First-principles data

Compound & Space group & Theory & Result \\
\hline
Mn₃Nb(PO₄)₆ & No. 146 & r2SCAN+U & ⟨q_Bader⟩(Mn) 2.17 e; ⟨q_Bader⟩(Nb) 3.03 e; ⟨q_Bader⟩(P) 3.90 e; ⟨q_Bader⟩(O) -1.37 e \\
SrY₄Zn₅ & No. 123 & r2SCAN & ⟨q_Bader⟩(Sr) 1.23 e; ⟨q_Bader⟩(Y) 1.48 e; ⟨q_Bader⟩(Zn) -1.43 e \\
Mg₂ZrS₄ & No. 91 & r2SCAN & ⟨q_Bader⟩(Mg) 1.70 e; ⟨q_Bader⟩(Zr) 2.26 e; ⟨q_Bader⟩(S) -1.41 e \\
MnCu₂Au₆ & No. 12 & r2SCAN & ⟨q_Bader⟩(Mn) 1.04 e; ⟨q_Bader⟩(Cu) 0.34 e; ⟨q_Bader⟩(Au) -0.29 e \\
LiSr₂InGe₂ & No. 62 & r2SCAN & ⟨q_Bader⟩(Li) 0.86 e; ⟨q_Bader⟩(Sr) 1.32 e; ⟨q_Bader⟩(In) -0.12 e; ⟨q_Bader⟩(Ge) -1.69 e \\
Au₂ZnSb & No. 166 & r2SCAN & ⟨q_Bader⟩(Au) -0.57 e; ⟨q_Bader⟩(Zn) 0.57 e; ⟨q_Bader⟩(Sb) 0.57 e \\
Ag₆AuGa & No. 123 & r2SCAN & ⟨q_Bader⟩(Ag) 0.02 e; ⟨q_Bader⟩(Au) -0.38 e; ⟨q_Bader⟩(Ga) 0.27 e \\
In5Se & C2/m & r2SCAN & ⟨q_Bader⟩(In) 0.19 e; ⟨q_Bader⟩(Se) -0.95 e \\